First-principles data

- CuPt-ordered InP0.5As0.5: PBEsol volume 26.6 Å³ per atom